compound  symmetry  case  functional  electronic density of states near the Fermi level (within about 0.2 eV) [states/eV per atom]
InCu2Sb  P-6m2  (11-20) surface, 6.3 Å film  r2SCAN+rVV10  0.515